Simulation summary

r²SCAN predicts that the copper iron gallium oxide Cu₈FeGa₇O₁₆ (space group P1) (remark: the magnetic order is undecided) has a largest atom-resolved magnetic moment of 3.53 μB, a saturation magnetisation μ_0M_s of 0.16 T and an energy of the lowest non-ferromagnetic order relative to the ferromagnetic state of -1 meV per magnetic atom.

r²SCAN gives the (10-1) surface of Cu2IrO5 (space group C2/c) a work function of 6.39 eV.

r²SCAN+rVV10 predicts that AgTeO3 (space group P21/m) has a net magnetization of 0.00 μB per atom.

r²SCAN+rVV10 predicts that the magnesium zinc phosphide MgZn₂P₂ (space group P3̄m1) has an atomic volume of 17.1 Å³ per atom.

DD-RSH-CAM with spin-orbit coupling gives lanthanum tantalate (LaTaO₄) (space group Cmc2₁) a theoretical E_g^dir − E_g (DD-RSH-CAM) of 0.10 eV.

r²SCAN gives PuNi3-type PrNi₃(101̄1) an E_surf of 1.55 J m-2.

r²SCAN predicts that the silver gold sulfide Ag₃AuS₂ (space group R3̄m) has a theoretical minimum direct energy gap of 1.95 eV.

HSE06 gives La17Sn6MoO36 (space group P1) a theoretical energy band gap of 2.13 eV.